Q: What does rev-vdW-DF2 give for MoO2I2* → MoOI2* + O* on Mo(110) precovered with 10.7 H/nm² (simulation cell of 1.12 nm² in the surface plane) (remark: this method missed its lab check on clean surfaces' barriers; it may split as it lands)?
A: The E_a from the adsorbed reactant is 0.25 eV.

Q: What does r²SCAN+rVV10//rev-vdW-DF2 give for the reaction Mo(NH3)(CO)4* → Mo(CO)4* + NH3* on Mo/N-terminated β-Mo2N(001) (remark: the same calculation in rev-vdW-DF2 missed its lab check; only an estimate, as no saddle converged)?
A: The E_a from the adsorbed reactant is 0.58 eV.

Q: What does r²SCAN+rVV10 give for the etch step (*GeH)(*Si)2Si(OH) + HF(g) + HF(g) → (*GeH)(*Si)SiF(OH) + *SiH + HF(g) (HF breaking the Si-Si back bond, with a second HF as the proton's relay) on Si0.5Ge0.5(100) with each Si–Ge dimer capped by OH at Si and H at Ge, alternating sides along the row (initial coordination shell of Si: O at 1.66 Å, two Si at 2.35 and 2.36 Å, Ge at 2.47 Å, rupture of the 2.35 Å bond, supercell area 1.22 nm²) (remark: one random arrangement of the alloy)?
A: The zero-point energy correction to the barrier relative to the adsorbed reactant is -0.17 eV, the vibrational zero-point correction to the saddle-point energy relative to the infinitely separated reactants is 0.00 eV, the zero-point vibrational energy (ZPVE) correction to the coadsorption energy of the two unreacted molecules is 0.16 eV and the zero-point correction ΔE_ZPE to the energy of reaction from isolated reactants to isolated products is 0.03 eV.

Q: What does DFT-HSE06 give for Ti-site Pt in rutile (titania) (charge +1, spin 1/2, about C1 symmetry, nucleus: O with 2 Ti at 1.94 to 2.02 Å and 1 Pt at 1.97 Å, 2.76 Å from the atom with the most spin)?
A: The isotropic hyperfine interaction with the oxygen-17 nucleus is 0.06 MHz, the axial component of the ¹⁷O hyperfine tensor, (A∥ − A_iso)/2 is -3.49 MHz, the quadrupolar coupling constant χ of oxygen-17 is -6.99 MHz, the η is 0.36, the integrated spin magnetization in the atom's Voronoi volume is 0.018 electrons and the p contribution to the site's PAW-sphere spin magnetisation is 0.014 electrons.